First-principles data

At the HSE06 level, the Li_Zn-Li_Zn associate in ZnGaInO₄ (P2/m) (Ga and Zn ordered in rows, charge -1, spin 1/2, about Cs symmetry, nucleus: Zn with 4 O at 1.96 to 2.03 Å, 4.11 Å from the atom with the most spin, mean of 2 alike) shows a ⁶⁷Zn quadrupolar coupling constant CQ of -7.64 MHz, an EFG asymmetry (Vxx − Vyy)/Vzz of 0.63, a ∫(ρ↑ − ρ↓) dV over the atom's Voronoi cell of 0.001 electrons and an atomic d spin population ρd (PAW sphere) of 0.001 electrons. At the DD-PBE0 on HSE06 geometries level, Ag on Zn's site next to N on O's site in wurtzite ZnO (P63mc) (charge -1, spin 1/2, about C3v symmetry, nucleus: Zn with 4 O at 1.97 to 2.01 Å, 2.96 Å from the atom with the most spin) shows a ⁶⁷Zn quadrupolar coupling constant CQ of 6.95 MHz and a ∫(ρ↑ − ρ↓) dV over the atom's Voronoi cell of 0.004 electrons.